DFT results

When a (10-10)-oriented wurtzite zinc sulfide surface (No. 186) (13.3 Å film) is calculated with DFT (PBE), the ionisation energy is 6.01 eV. In experiments on ZnS (phase not stated), the ionisation energy is 7.6 eV. We ran DFT (PBEsol) on a (100)-oriented Ga2InPAs2 surface (No. 119) (6.1 Å film) and found that its ionisation energy is 4.91 eV. When a sheet of MoTe4Br (P-1) (1 layer) is calculated with r2SCAN+D3(BJ), the ionisation energy is 5.34 eV. We ran vdW-DF-C09 on the (10-10) surface of Ca2NH (P-3m1) (15.0 Å film) and found that its ionisation energy is 1.31 eV. We ran PBE0@PBE on a two-dimensional structure of ordered In0.5Ga0.5S0.5Se0.5 (No. 8) (2 layers) (remark: doubtful) and found that its ionisation energy is 6.39 eV. We ran PBE0@PBE on the (001) surface of AgReO4 (I41/a) (11.6 Å film) and found that its ionisation energy is 8.89 eV. When the (010) face of zinc hafnium tin oxide (Zn2HfSnO6) (No. 14) (5.4 Å film) is calculated with DFT (PBEsol), the ionisation energy is 6.34 eV. We ran r2SCAN meta-GGA on a sheet of CdCl2-type NiCl2 (R-3m) (3 layers) and found that its ionisation energy is 7.21 eV. When a sheet of SnBiSbTe4 (R3m) (1 layer) is calculated with revTPSS (remark: doubtful), the ionisation energy is 5.02 eV. We ran r2SCAN+rVV10 on the (11-20) surface of ZnHgTe2 (R3m) (9.1 Å film) and found that its ionisation energy is 5.38 eV. When the (11-20) face of mercury tin nitride (HgSnN2) (No. 156) (7.1 Å film) is calculated with DFT (PBEsol), the ionisation energy is 5.38 eV. We ran HSE06@PBE on a (001)-cut slab of ordered Mg0.5Zn0.5O (about 9 Å thick ({100} on the underlying cubic axes)) and found that its ionisation energy is 5.94 eV.